DFT results

## a-InGaZnO4 (cooling rate 270 K/ps), O atom (bonded to 2 In and 2 Ga; 3.09 Å from the defect) at an O vacancy holding two H (charge +2; as one H on metal and a hydroxyl; the missing O was bonded to 2 In and 1 Ga; nearest metals Ga at 1.8 Å, In at 2.4 Å, Zn at 2.9 Å, In at 3.0 Å and In at 3.7 Å)
HSE06 on r2SCAN geometries results
remark: such values missed their lab check; a learned potential made the glass
quadrupole coupling C_Q of ¹⁷O: 3.85 MHz

## a-InZnO (In:Zn = 2:1), O atom (bonded to 3 In and 1 Zn at 2.05 to 2.28 Å), undefected host, quenched structure no. 1
LAK on r2SCAN geometries results
remark: such values missed their lab check; a learned potential made the glass
quadrupole coupling C_Q of ¹⁷O: -3.36 MHz

## amorphous In-Ga-Zn oxide (In:Ga:Zn = 3:1:2), O atom (bonded to 2 In, 1 Ga and 1 Zn at 1.92 to 2.12 Å), defect-free, quenched sample 7
r2SCAN with semicore states results
remark: such values missed their lab check; a learned potential made the glass
quadrupole coupling C_Q of ¹⁷O: -1.03 MHz

## a-GaZnO (Ga:Zn = 1:2), O atom (bonded to 1 Ga and 3 Zn; 3.80 Å from the defect) (the higher in coupling of 2 such) at interstitial H (charge +1; as a hydroxyl; nearest metals Ga at 2.4 Å, Zn at 2.5 Å, Zn at 2.5 Å, Zn at 2.6 Å and Zn at 2.8 Å)
HSE06 on r2SCAN geometries results
remark: such values missed their lab check; a learned potential made the glass; includes a lasting rearrangement of the glass; the sign means little, as η is near 1
quadrupole coupling C_Q of ¹⁷O: 3.53 MHz

## In-Ga-Zn oxide (amorphous, 3:1:1 metal atomic ratio), O atom (bonded to 4 In at 2.13 to 2.35 Å), undefected host, quenched structure no. 3
LAK on r2SCAN geometries results
remark: such values missed their lab check; a learned potential made the glass
quadrupole coupling C_Q of ¹⁷O: -0.94 MHz

## amorphous In-Ga oxide (In:Ga = 1:2), O atom (bonded to 1 In and 2 Ga; 3.55 Å from the defect) at an O vacancy holding two H (charge +2; as one H on metal and a hydroxyl; the missing O was bonded to 4 Ga; nearest metals Ga at 1.8 Å, Ga at 2.0 Å, Ga at 2.2 Å, Ga at 2.2 Å and Ga at 3.3 Å)
r²SCAN results
remark: such values missed their lab check; a learned potential made the glass
quadrupole coupling C_Q of ¹⁷O: 4.99 MHz
field-gradient asymmetry η: 0.68

## a-InGaO (In:Ga = 3:1), O atom (bonded to 4 In; 3.80 Å from the defect) at an O vacancy (charge +2; the missing O was bonded to 4 In; nearest metals In at 2.4 Å, In at 2.5 Å, In at 2.6 Å, In at 3.1 Å and In at 3.2 Å)
r²SCAN results
remark: such values missed their lab check; a learned potential made the glass; includes a lasting rearrangement of the glass
quadrupole coupling C_Q of ¹⁷O: -1.67 MHz
field-gradient asymmetry η: 0.70

## In-Ga-Zn oxide (amorphous, 4:2:3 metal atomic ratio), O atom (bonded to 1 In, 1 Ga and 1 Zn; 1.60 Å from the defect) at interstitial H (charge +1; as a hydroxyl; nearest metals Ga at 2.5 Å, In at 2.5 Å, In at 2.6 Å, Ga at 2.7 Å and In at 2.8 Å)
LAK on r2SCAN geometries results
remark: such values missed their lab check; a learned potential made the glass
quadrupole coupling C_Q of ¹⁷O: -2.33 MHz

## amorphous In-Ga-Zn oxide (In:Ga:Zn = 2:1:1), O atom (bonded to 1 In and 2 Ga; 3.81 Å from the defect) at an O vacancy holding two H (charge +2; as one H on metal and a hydroxyl; the missing O was bonded to 2 Ga and 1 Zn; nearest metals Ga at 1.8 Å, Ga at 1.9 Å, Zn at 2.1 Å, Ga at 2.5 Å and Ga at 3.7 Å)
HSE06 on r2SCAN geometries results
remark: such values missed their lab check; a learned potential made the glass
quadrupole coupling C_Q of ¹⁷O: 5.83 MHz

## a-InZnO (In:Zn = 5:1), O atom (bonded to 3 In; 3.71 Å from the defect) at interstitial H (charge -1; as a hydroxyl; nearest metals In at 2.4 Å, In at 2.6 Å, In at 2.6 Å, In at 2.9 Å and In at 3.0 Å)
LAK on r2SCAN geometries results
remark: such values missed their lab check; a learned potential made the glass; it may ionize in a larger cell; metals trap two of the electrons, and in HSE06 such forms are almost never as stable as charge +1; includes a lasting rearrangement of the glass
quadrupole coupling C_Q of ¹⁷O: 5.08 MHz

## In-Ga-Zn oxide (amorphous, 10:1:1 metal atomic ratio), O atom (bonded to 1 In and 2 Ga; 3.41 Å from the defect) at an O vacancy holding two H (charge +2; as one H on metal and a hydroxyl; the missing O was bonded to 3 In; nearest metals In at 1.8 Å, In at 2.3 Å, In at 2.3 Å, In at 3.2 Å and In at 3.6 Å)
r²SCAN results
remark: such values missed their lab check; a learned potential made the glass
quadrupole coupling C_Q of ¹⁷O: 5.43 MHz
field-gradient asymmetry η: 0.33

## In-Ga-Zn oxide (amorphous, 1:1:2 metal atomic ratio), O atom (of a hydroxyl; neighbours In at 2.17 Å (which has 5 O), Zn at 2.26 Å (6 O), In at 2.27 Å (5 O); H at 0.971 Å; 0.97 Å from the defect) at interstitial H (charge +1; as a hydroxyl; nearest metals In at 2.5 Å, In at 2.6 Å, Zn at 2.7 Å, In at 2.8 Å and Zn at 2.8 Å)
HSE06 on r2SCAN geometries results
remark: such values missed their lab check; a learned potential made the glass
quadrupole coupling C_Q of ¹⁷O: -6.41 MHz
field-gradient asymmetry η: 0.27

## In-Ga-Zn oxide (amorphous, 1:3:2 metal atomic ratio), O atom (bonded to 1 In, 2 Ga and 1 Zn; 2.79 Å from the defect) at interstitial H (charge -1; as H on metal; nearest metals In at 1.8 Å, Ga at 2.7 Å, Ga at 2.7 Å, Zn at 2.8 Å and Zn at 2.9 Å)
LAK on r2SCAN geometries results
remark: such values missed their lab check; a learned potential made the glass; usually not the lowest form at this charge
quadrupole coupling C_Q of ¹⁷O: -2.20 MHz

## In-Ga-Zn oxide (amorphous, 4:1:1 metal atomic ratio), O atom (bonded to 2 In and 1 Ga at 1.82 to 2.08 Å), undefected host, quenched structure no. 2
r²SCAN results
remark: such values missed their lab check; a learned potential made the glass
quadrupole coupling C_Q of ¹⁷O: 3.84 MHz
field-gradient asymmetry η: 0.42

## amorphous In-Ga-Zn oxide (In:Ga:Zn = 1:1:4), O atom (bonded to 3 Zn; to 4 Zn without the defect; 3.25 Å from the defect) at an O vacancy (charge 0; the missing O was bonded to 1 Ga and 2 Zn; nearest metals Ga at 1.5 Å, Zn at 1.7 Å, Zn at 1.7 Å, Zn at 3.4 Å and Zn at 3.4 Å)
LAK on r2SCAN geometries results
remark: such values missed their lab check; a learned potential made the glass
quadrupole coupling C_Q of ¹⁷O: 3.84 MHz

## amorphous In-Ga-Zn oxide (In:Ga:Zn = 5:1:6), O atom (bonded to 4 In; 2.71 Å from the defect) at interstitial H (charge -1; as H on metal; nearest metals Zn at 1.7 Å, Zn at 1.8 Å, In at 2.6 Å, In at 2.9 Å and Ga at 3.0 Å)
r²SCAN results
remark: such values missed their lab check; a learned potential made the glass; usually not the lowest form at this charge
quadrupole coupling C_Q of ¹⁷O: 3.58 MHz
field-gradient asymmetry η: 0.14

## a-InGaO (In:Ga = 2:1), O atom (bonded to 1 In and 2 Ga; 2.60 Å from the defect) at interstitial H (charge +1; as a hydroxyl; nearest metals Ga at 2.5 Å, Ga at 2.6 Å, In at 2.7 Å, In at 2.8 Å and In at 2.9 Å)
r²SCAN results
remark: such values missed their lab check; a learned potential made the glass
quadrupole coupling C_Q of ¹⁷O: 4.53 MHz
field-gradient asymmetry η: 0.27

## a-InGaO (In:Ga = 1:5), O atom (bonded to 1 In and 3 Ga; 3.56 Å from the defect) at interstitial H (charge -1; as a hydroxyl; nearest metals Ga at 2.4 Å, Ga at 2.7 Å, In at 2.7 Å, Ga at 2.9 Å and Ga at 3.6 Å)
LAK on r2SCAN geometries results
remark: such values missed their lab check; a learned potential made the glass; metals trap two of the electrons, and in HSE06 such forms are almost never as stable as charge +1; includes a lasting rearrangement of the glass
quadrupole coupling C_Q of ¹⁷O: 1.66 MHz

## In-Ga-Zn oxide (amorphous, 5:1:3 metal atomic ratio), O atom (bonded to 2 In, 1 Ga and 1 Zn; 2.43 Å from the defect) at an O vacancy holding one H (charge +1; as H on metal; the missing O was bonded to 1 Ga and 2 Zn; nearest metals Ga at 1.8 Å, Zn at 2.0 Å, Zn at 2.3 Å, Zn at 2.9 Å and Zn at 3.2 Å)
HSE06 on r2SCAN geometries results
remark: such values missed their lab check; a learned potential made the glass
quadrupole coupling C_Q of ¹⁷O: -3.05 MHz

## amorphous In-Ga oxide (In:Ga = 1:1), O atom (bonded to 2 In and 2 Ga at 1.94 to 2.25 Å), defect-free, quenched sample 2
r²SCAN results
remark: such values missed their lab check; a learned potential made the glass
quadrupole coupling C_Q of ¹⁷O: 2.36 MHz
field-gradient asymmetry η: 0.83

## In2O3 (amorphous), O atom (bonded to 4 In; 3.70 Å from the defect) at an O vacancy (charge 0; the missing O was bonded to 3 In; nearest metals In at 1.8 Å, In at 1.8 Å, In at 2.5 Å, In at 3.4 Å and In at 3.7 Å)
HSE06 on r2SCAN geometries results
remark: such values missed their lab check; a learned potential made the glass; the sign means little, as η is near 1
quadrupole coupling C_Q of ¹⁷O: 2.05 MHz

## amorphous In-Ga-Zn oxide (In:Ga:Zn = 1:3:6), O atom (bonded to 3 Zn; 2.84 Å from the defect) at an O vacancy holding two H (charge +2; as one H on metal and a hydroxyl; the missing O was bonded to 1 Ga and 3 Zn; nearest metals Ga at 1.8 Å, Zn at 2.1 Å, Zn at 2.3 Å, Zn at 2.8 Å and Zn at 3.3 Å)
LAK on r2SCAN geometries results
remark: such values missed their lab check; a learned potential made the glass; the structure isn't a minimum in HSE06
quadrupole coupling C_Q of ¹⁷O: 3.77 MHz

## a-GaZnO (Ga:Zn = 2:1), O atom (bonded to 2 Ga and 1 Zn; 2.86 Å from the defect) at interstitial H (charge -1; as H on metal; nearest metals Ga at 1.6 Å, Ga at 1.9 Å, Ga at 2.6 Å, Zn at 2.7 Å and Zn at 3.2 Å)
r²SCAN results
remark: such values missed their lab check; a learned potential made the glass; usually not the lowest form at this charge
quadrupole coupling C_Q of ¹⁷O: 3.05 MHz
field-gradient asymmetry η: 0.04